DFT results

HISS+SOC gives AlGa₃O₄F₄ in P6̄m2, #187 a me* of 0.39 m_0.
r2SCAN meta-GGA gives KNaIn₂Br₄ in P2/m, #10 a me* of 0.66 m_0.
DFT (PBEsol) gives Tl2PtIBr5 in I4mm (remark: doubtful) a me* of 0.35 m_0.
TASK gives LiCa₂AsO in P4/mmm, #123 a me* of 0.28 m_0.
DFT (PBEsol) predicts that Rb₄TeSeS₄ in Cm, #8 has a me* of 0.59 m_0.
DFT (PBEsol) predicts that CsKGe₂F₆ in Pm, #6 (remark: doubtful: two programs disagree under PBEsol) has a me* of 2.21 m_0.
DFT (PBEsol) predicts that Al₄AsSb₃ in Amm2, #38 has a me* of 0.11 m_0.
HSE06 hybrid DFT predicts that Pb5S2Se3 in Immm (remark: doubtful) has a me* of 0.15 m_0.
TASK predicts that PbMoSe₄ in I4₁/a, #88 has a me* of 2.08 m_0.
r2SCAN meta-GGA gives Cu2ZrS3 in C2/m a me* of 0.82 m_0.
DFT (PBEsol) gives K₄SeTe in R3̄m, #166 a me* of 0.30 m_0.
rMGGAC predicts that K₂H₂SSe in Pm, #6 has a me* of 0.47 m_0.
DFT-LDA gives Al₂AsSb in R3m, #160 a me* of 0.10 m_0.
r2SCAN meta-GGA predicts that PbMg₄Te₃Se₂ in C2/m, #12 (remark: doubtful) has a me* of 0.42 m_0.
r2SCAN meta-GGA predicts that BaAu2O2 in I41/amd has a me* of 0.34 m_0.
DFT (PBEsol) predicts that Pb₃ZnS₃Se in P3m1, #156 has a me* of 0.48 m_0.
r2SCAN meta-GGA predicts that Cs₂SrRuO₆ in Fm3̄m, #225 has a me* of 0.88 m_0.
HSE06+D3(BJ) gives Y4TeSe3At4 in Cm (remark: doubtful) a me* of 0.75 m_0.
OFR2 predicts that CuAuZnGeS₄ in I4̄, #82 has a me* of 0.08 m_0.
r2SCAN meta-GGA predicts that Cu₂InBTe₂Se₂ in P1, #1 has a me* of 0.11 m_0.
r2SCAN meta-GGA predicts that lithium hexafluorosilicate (Li₂SiF₆) in P3̄1m, #162 has a me* of 0.69 m_0.
TASK gives SrAg₂SiS₃Se in P1, #1 a me* of 0.35 m_0.
HSE06 hybrid DFT predicts that HgZnSe2 in Pna21 has a me* of 0.08 m_0.
r2SCAN meta-GGA gives Ca₄PBiO in I4mm, #107 a me* of 0.28 m_0.
BLYP predicts that Zr4S7Te in R3m has a me* of 0.31 m_0.
TASK gives NaLiTa2S4 in P-3m1 a me* of 0.57 m_0.
r²SCAN+D4 predicts that CdHg₄Zn₃Te₈ in P3m1, #156 (remark: doubtful: the gap is so narrow that the bands may be inverted) has a me* of 0.03 m_0.
MGGAC gives BAlIn2N3P in Amm2 a me* of 0.20 m_0.
r2SCAN meta-GGA gives strontium trisulfide (SrS₃) in Pc, #7 (remark: doubtful) a me* of 0.89 m_0.
r2SCAN meta-GGA predicts that YAlN2 in P3m1 has a me* of 0.26 m_0.
r2SCAN meta-GGA gives Sc₅InN₆ in Pmmm, #47 (remark: doubtful) a me* of 0.31 m_0.
PBEsol+U predicts that Cu2Ge3O8 in C2/m (remark: not the ground state) has a me* of 3.54 m_0.